Q: What does GGA-PBE give for Zr substituting for Ti in HfTiSi2 in Pmc21 (12.5% Zr)?
A: The mean density of states in a window of roughly ±0.4 eV centred on E_F is 0.361 states/eV per atom.

Q: What does PBE+D3(BJ) give for a Sb_Te center in PtSTe in P-3m1, #164 (1 in 8)?
A: The mean density of states in a window of roughly ±0.4 eV centred on E_F is 0.420 states/eV per atom.